{"compound": "a-InGaZnO4 at a low density of 5.24 g/cm³", "system": "O atom (bonded to 1 In, 1 Ga and 1 Zn; 3.42 Å from the defect) at interstitial H (charge -1; as a hydroxyl; nearest metals Ga at 2.5 Å, Ga at 2.7 Å, In at 2.7 Å, Ga at 3.3 Å and Zn at 3.3 Å)", "method": "HSE06 on r2SCAN geometries", "remark": "such values missed their lab check; a learned potential made the glass; metals trap two of the electrons, and in HSE06 such forms are almost never as stable as charge +1; includes a lasting rearrangement of the glass", "quadrupole coupling C_Q of ¹⁷O [MHz]": 7.04}